Calculated properties

MoN on InP(110) by r2SCAN with HSE06 band edges (remark: this method failed a lab check: a barrier's change between two contacts on one III–V crystal; this method failed a lab check: a barrier's change between two nitrides or other such compounds on Si or Ge) -> electron barrier 0.34 eV, hole barrier 1.00 eV
6H-SiC(0001̄) contacted by AuGa by r2SCAN with HSE06 band edges (remark: this method failed its lab check) -> electron barrier 1.98 eV, hole barrier 0.93 eV